First-principles data

Crystal & Symmetry & Case & Method & Remark & Result \\
\hline
tetragonal Mg₂Sr₂SiGe & P4mm & neutral Sr vacancy defect (Vac_Sr) (next to 4 Ge, 4 Mg and 1 Si), supercell of 24 atoms & r2SCAN+SOC & - & near-Fermi-level density of states (DOS, window half-width ≈ 0.4 eV) 0.346 states/eV per atom \\
monoclinic Al₇Ag₂Y₃ & C2/m & - & DFT-HSE06 & - & near-Fermi-level density of states (DOS, window half-width ≈ 0.4 eV) 0.290 states/eV per atom \\
trigonal PtZrSe₂Te₂ & P3m1 & P dopant on a Se site (P_Se) (next to 3 Zr), 1/8 substitution & r2SCAN+D3(BJ) & - & near-Fermi-level density of states (DOS, window half-width ≈ 0.4 eV) 0.180 states/eV per atom \\
orthorhombic SnIn₅Y₂ & Pbam & - & DFT-r2SCAN & - & near-Fermi-level density of states (DOS, window half-width ≈ 0.4 eV) 0.404 states/eV per atom \\
Fe3Pd4Ni & C2/m & Al substituting for Fe (next to 4 Fe and 8 Pd), 1 in 12 & DFT-HSE06 & doubtful: the cell isn't fully relaxed & near-Fermi-level density of states (DOS, window half-width ≈ 0.4 eV) 0.260 states/eV per atom; spin polarisation near the Fermi level -29.62 %; total magnetic moment per cell 45.39 Bohr magnetons; max. atomic spin moment ms 3.631 Bohr magnetons \\
trigonal Sn₃Ge₄C & P3m1 & neutral C vacancy defect (Vac_C), supercell of 32 atoms & DFT-HSE06 & - & near-Fermi-level density of states (DOS, window half-width ≈ 0.4 eV) 0.180 states/eV per atom \\
rhombohedral In₄SnMgS₈ & R3m & neutral S vacancy defect (Vac_S) (next to 2 In, 1 Mg and 1 Sn), supercell of 28 atoms & DFT-r2SCAN & doubtful: the average over energy may be far from the value at the Fermi level itself, and can even change the other way & near-Fermi-level density of states (DOS, window half-width ≈ 0.4 eV) 0.035 states/eV per atom \\
tetragonal Sc₅As₄Se & I4/m & neutral Sc vacancy defect (Vac_Sc) (next to 4 As and 2 Se), supercell of 30 atoms & DFT-r2SCAN & - & near-Fermi-level density of states (DOS, window half-width ≈ 0.4 eV) 0.138 states/eV per atom \\